First-principles data

With r²SCAN, we obtain for a single Br atom inserted into amorphous WSi2 (averaged over cells) (remark: not checked against measurements; a site's energy may be too low, if the glass itself settled; a most stable site has a host atom moved to another place, and a lower one may have been missed; leaves out a cell with no converged saddle; a learned potential made the glass) a ZPE correction to the diffusion activation energy of -0.01 eV.